Simulation summary

Ti2MoMn3, film with its surfaces parallel to the (110) planes, about 8 Å thick, with rhenium in place of the outermost manganese
functional: HSE06
calculated band gap: 0.00 eV

FeB [Cmcm], Zn incorporated on the Fe sublattice, 1 in every 12 substituted
functional: v2-sregTM
D(E) averaged from about 0.4 eV below to about 0.4 eV above EF: 0.570 states/eV per atom
spin polarization ratio near the Fermi energy: -36.00 %
total spin magnetic moment of the cell: 10.04 Bohr magnetons
highest spin magnetic moment among all atomic sites: 1.192 Bohr magnetons

BaPtPdAl2 [Cmme]
functional: N12
D(E) averaged from about 0.4 eV below to about 0.4 eV above EF: 0.586 states/eV per atom

(110) MgInSnBi surface [P4mm], 14.6 Å thick
functional: PBEsol
remark: doubtful
D(E) averaged from about 0.2 eV below to about 0.2 eV above EF: 0.438 states/eV per atom

(010) ordered Sc2S2.5Se0.5 surface [C2/m], 7.4 Å thick
functional: HSE06
electron affinity χ: 4.22 eV

NiV2O6 [Amm2], (010) surface, 10.7 Å film
functional: HSE06
nearest-neighbor distance averaged over all atoms: 1.718 Å
slab thickness d between the centres of the outermost atoms: 10.70 Å
shortest interatomic distance d_min: 1.546 Å

Co4Cu [R-3m]
functional: PBEsol
unit cell dimension a: 2.458 Å
c-axis length: 30.35 Å
crystal density: 9.388 g/cm^3
nearest-neighbor distance averaged over all atoms: 2.421 Å
shortest interatomic distance d_min: 2.412 Å

ordered Cd0.75Hg0.25S0.25Se0.75 [Amm2]
functional: LDA
calculated band gap: 0.00 eV

MnPtCu2 [I-4m2], Pd incorporated on the Cu sublattice (site 1 of 2), 1 in every 16 substituted
functional: r²SCAN
unit cell dimension a: 3.787 Å
c-axis length: 7.419 Å
average nearest-neighbor distance at the 12-coordinate dopant site: 2.687 Å
per-atom volume change ΔV/V0: 0.904 %

In6TeS2Se3 [Cm], neutral In vacancy (site 2 of 6), 36-atom cell, from the pure elements
functional: PET-OMAD-S+D3(BJ) (machine-learned potential)
energy of formation: 1.68 eV

Co2Al5 [P6_3/mmc], Pb incorporated on the Co sublattice (12-fold site), 1 in every 8 substituted
functional: LDA
remark: doubtful: it includes the strain energy of another functional's geometry
substitution energy: 5.09 eV

YSc3Al4 [Im-3m]
functional: r²SCAN
formation energy: -0.45 eV/atom

(100) SrCaGe surface [P4/nmm], 22.0 Å thick
functional: HSE06
calculated minimum direct band gap: 0.700 eV

Sn3Ge8Si3 [P1], In incorporated on the Si sublattice (next to 4 Ge), 1 in every 6 substituted
functional: LDA
substitution energy: 0.28 eV

Rb2ZrCl4Br2 [I4/m], In substituting for Zr, 1 in 4
functional: r²SCAN
remark: doubtful
total spin magnetic moment of the cell: 0.997 Bohr magnetons

ordered Zr0.2Ti0.8Fe [P4/mmm], neutral antisite Ti on the Zr sublattice, 40-atom cell, chemical potentials of the pure elements
functional: PBEsol
energy of formation: -0.58 eV

ordered Ga1.5Al0.5NAs [Pm], neutral antisite As on the N sublattice (next to 1 Al and 3 Ga), 32 atoms/cell
functional: PBEsol
D(E) averaged from about 0.4 eV below to about 0.4 eV above EF: 0.130 states/eV per atom

ordered Ca2Al0.5Ga1.5O5 [C2]
functional: MACE-MPA-0+D3(BJ) (machine-learned potential)
Voigt–Reuss–Hill shear modulus: 67.89 GPa
isotropic Young's modulus in the Voigt–Reuss–Hill (VRH) scheme: 175.0 GPa
highest Gamma-point phonon wavenumber of the calculated cell: 726.0 cm-1
ΔE_mix vs. Ima2 Ca2Ga2O5 and Ima2 Ca2Al2O5: -7.267 meV atom⁻¹
ν_VRH: 0.289
isotropic aggregate VP: 7.300 km/s

LaYLu4N6 [C2]
functional: PET-MAD-S 1.6 (machine-learned potential)
Debye temperature derived from elastic moduli: 484.8 K

(010) orthorhombic NiGe surface [Pnma], 6.9 Å thick
functional: vdW-DF-cx
remark: doubtful: it includes the strain energy of another functional's geometry
surface energy: 1.89 J/m²

Mg2SiO4 [I-42d], neutral O vacancy, 56 atoms/cell
functional: HSE06
average displacement of first-nearest-neighbor atoms away from the defect site: -0.194 Å
greatest distance moved by any host atom: 0.205 Å

Ni5PdGe3 [Amm2]
functional: SOGGA
D(E) averaged from about 0.4 eV below to about 0.4 eV above EF: 0.487 states/eV per atom
ΔE_mix vs. P-62m Pd2Ge and P-62m Ni2Ge: 39.19 meV atom⁻¹

ordered Hf1.5Ti0.5BiP [P3m1]
functional: PBEsol
D(E) averaged from about 0.4 eV below to about 0.4 eV above EF: 0.358 states/eV per atom

(110) TiMnAl2 surface [P4/mmm], 5.9 Å thick
functional: SOGGA
net magnetization: 0.63 Bohr magnetons per atom

Mo4Cr5 [I4/mmm]
functional: LDA
remark: doubtful: it includes the strain energy of another functional's geometry
formation energy: 0.12 eV/atom

Pt5Zn6 [Immm], neutral Pt-on-Zn antisite (12-fold site), 33-atom cell
functional: PBEsol
D(E) averaged from about 0.4 eV below to about 0.4 eV above EF: 0.295 states/eV per atom

ordered Hg0.25Zn0.75S0.25Se0.75 [P1]
functional: PBEsol
calculated largest energy gap near the Fermi level: 0.536 eV
calculated E_LUMO − E_HOMO: 0.536 eV

AlBPSb [P3m1]
functional: PBEsol
Voigt–Reuss–Hill shear modulus: 58.02 GPa
isotropic Young's modulus in the Voigt–Reuss–Hill (VRH) scheme: 143.6 GPa
elastic stiffness c11: 181.0 GPa
elastic stiffness c12: 49.62 GPa
elastic stiffness c13: 33.90 GPa
elastic stiffness c33: 224.3 GPa

La3AgSnS7 [P6_3]
functional: r²SCAN
unit cell dimension a: 10.49 Å
c-axis length: 6.048 Å
experiment: a = 10.378, c = 5.99 Å (hexagonal)

TiPt5P [P4/mmm], Cl incorporated on the P sublattice, 1 in every 4 substituted
functional: r²SCAN
unit cell dimension a: 3.940 Å
c-axis length: 7.022 Å
average nearest-neighbor distance at the 8-coordinate dopant site: 2.611 Å
per-atom volume change ΔV/V0: 2.464 %

GeO2 [Ama2], P incorporated on the O sublattice (site 2 of 3), 1 in every 24 substituted
functional: MACE-MPA-0 (machine-learned potential)
substitution energy: 4.33 eV

Ta4Cr [I4/m], (100) surface, 7.2 Å film
functional: SCAN+rVV10
electron work function: 4.06 eV